Simulation summary

YCoRuGa2 (space group I-4m2) | r²SCAN | number of 4s electrons per gallium atom in filled states 1.1 | Ga 4s-band center vs. EF (occupied states) -6.84 eV | number of 4p electrons per gallium atom in filled states 2.3 | Ga 4p-band center vs. EF (occupied states) -2.70 eV
BiZnO3 (space group R3) | r²SCAN | number of 2p electrons per oxygen atom in filled states 5.1 | O 2p-band center vs. VBM (occupied states) -3.10 eV
Ti2TeS2 (space group P21/m) | r²SCAN | number of 3d electrons per titanium atom in filled states 2.8 | Ti 3d-band center vs. EF (occupied states) -2.73 eV | number of 5s electrons per tellurium atom in filled states 1.8 | Te 5s-band center vs. EF (occupied states) -11.34 eV | number of 5p electrons per tellurium atom in filled states 4.4 | Te 5p-band center vs. EF (occupied states) -2.89 eV
SnIrO4 (space group Cmmm) | r²SCAN | number of 2p electrons per oxygen atom in filled states 4.9 | O 2p-band center vs. EF (occupied states) -4.73 eV
Zr6In2H (space group Fm-3m) | r²SCAN | number of 4d electrons per zirconium atom in filled states 3.1 | Zr 4d-band center vs. EF (occupied states) -1.50 eV | number of 5s electrons per indium atom in filled states 1.1 | In 5s-band center vs. EF (occupied states) -6.28 eV | number of 5p electrons per indium atom in filled states 2.5 | In 5p-band center vs. EF (occupied states) -2.34 eV
ordered Ba3Sb0.5P1.5 (space group P2_1/m) | r²SCAN+rVV10 | number of 3p electrons per phosphorus atom in filled states 5.0 | P 3p-band center vs. VBM (occupied states) -1.16 eV
VNi6Pt2 (space group C2/m) | r²SCAN | number of 3d electrons per vanadium atom in filled states 3.9 | V 3d-band center vs. EF (occupied states) -2.77 eV | number of 3d electrons per nickel atom in filled states 8.8 | Ni 3d-band center vs. EF (occupied states) -2.15 eV | number of 5d electrons per platinum atom in filled states 9.0 | Pt 5d-band center vs. EF (occupied states) -4.30 eV
Sr2La2MgTi3O12 (space group P2_1/c) | r²SCAN | number of 5d electrons per lanthanum atom in filled states 1.2 | La 5d-band center vs. VBM (occupied states) -2.41 eV | number of 4f electrons per lanthanum atom in filled states 0.2 | La 4f-band center vs. VBM (occupied states) -1.43 eV | number of 3d electrons per titanium atom in filled states 2.0 | Ti 3d-band center vs. VBM (occupied states) -3.37 eV
YbPdGe2 (space group Immm) | r²SCAN | number of 4s electrons per germanium atom in filled states 1.3 | Ge 4s-band center vs. EF (occupied states) -8.70 eV | number of 4p electrons per germanium atom in filled states 2.7 | Ge 4p-band center vs. EF (occupied states) -3.14 eV
Ti8C4O3 (space group C2/m) | r²SCAN | number of 3d electrons per titanium atom in filled states 2.7 | Ti 3d-band center vs. EF (occupied states) -3.30 eV | number of 2p electrons per carbon atom in filled states 3.4 | C 2p-band center vs. EF (occupied states) -3.98 eV | number of 2p electrons per oxygen atom in filled states 5.0 | O 2p-band center vs. EF (occupied states) -7.27 eV
shandite Co3InSnS2 | r²SCAN | number of 3d electrons per cobalt atom in filled states 7.9 | Co 3d-band center vs. EF (occupied states) -1.98 eV | number of 5s electrons per indium atom in filled states 1.3 | In 5s-band center vs. EF (occupied states) -5.89 eV | number of 5p electrons per indium atom in filled states 2.0 | number of 5s electrons per tin atom in filled states 1.5
Co6InAs4 (space group P-6m2) | r²SCAN | number of 3d electrons per cobalt atom in filled states 8.0 | Co 3d-band center vs. EF (occupied states) -1.97 eV | number of 5s electrons per indium atom in filled states 1.2 | In 5s-band center vs. EF (occupied states) -5.72 eV | number of 5p electrons per indium atom in filled states 1.9 | number of 4s electrons per arsenic atom in filled states 1.6